First-principles data

crystal & system & method & remark & transition-state energy relative to the gas-phase reactant [eV] \\
\hline
surface reaction Al(CH$_3$)$_3$(ads) → Al(CH$_3$)$_2$(ads) + CH$_3$(ads) on (CH$_3$)$_3$CN-covered Mo(110) (2.9 (CH$_3$)$_3$CN per nm²) & 1.75 nm² cell & RPBE//rev-vdW-DF2 & any barrier to entering the layer is left out & 1.77 \\